First-principles data

Formula, System, Functional, Remark, Segregation energy from substitutional solution in bulk copper (negative when the solute is bound) [eV]
zirconium at the Σ3 (111)[1-10] symmetric tilt grain boundary in fcc copper, "substituting for Cu on the boundary plane, one solute atom per 0.66 nm²", r²SCAN, this method missed its lab check, 0.07